hexagonal Hf3Nb2Ge3 (No. 193)
functional: DFT (r2SCAN)
worst-axis resistivity scaling figure of merit ρ0 × λ: 28.1 ×10⁻¹⁶ Ω m²

AgBi2PuO8 (C2/m)
functional: DFT (r2SCAN)
worst-axis resistivity scaling figure of merit ρ0 × λ: 474 ×10⁻¹⁶ Ω m²

tetragonal LaCrAsO (No. 129)
functional: DFT (r2SCAN)
worst-axis resistivity scaling figure of merit ρ0 × λ: 800 ×10⁻¹⁶ Ω m²

hexagonal Zr6CoSb2 (No. 189)
functional: DFT (r2SCAN)
worst-axis resistivity scaling figure of merit ρ0 × λ: 49.2 ×10⁻¹⁶ Ω m²